* Bi<sub>4</sub>As<sub>2</sub>Se<sub>3</sub> (P-3m1): optB86b-vdW step in the vacuum level across a free layer 0.00 eV
* ZnRe2O8 (P-3m1): rev-vdW-DF2 step in the vacuum level across a free layer 0.00 eV, electron affinity of a free layer 4.79 eV